DFT results

Mo_Al in RuAl(110) (top surface layer, Al/Ru-terminated) was studied in rev-vdW-DF2, where its Mo height above the topmost atoms of the clean surface equals -0.05 Å, its off-centre displacement of the molybdenum atom equals 0.05 Å, its minimum Mo–Ru interatomic distance equals 2.53 Å, its minimum Mo–Al interatomic distance equals 2.98 Å, its q_Bader(Mo) equals 0.60 e and its maximal displacement magnitude among host atoms equals 0.10 Å.